Compound & Case & Method & Remark & Result \\
\hline
the (50-52) twin boundary in WC-type MoP & - & PBEsol & not checked against measurements; a lower structure may exist; may depend on the cell's size & σ$_{GB}$ (grain boundary energy) 1.642 J m⁻² \\
P21/c monoclinic ZrO$_2$ with 6.25% Y and 3.12% Ge cation-site substitution and 1.56% compensating O-site vacancies & unstressed, disorder represented by a single Zr$_{29}$Y$_2$GeO$_{63}$ quasirandom cell & r²SCAN+rVV10 & - & effective CN of Y 6.6; average bond length l$_{av}$ of Y 2.258 Å; effective CN of Zr 6.6; average bond length l$_{av}$ of Zr 2.138 Å; effective CN of Ge 4.7; average bond length l$_{av}$ of Ge 1.856 Å \\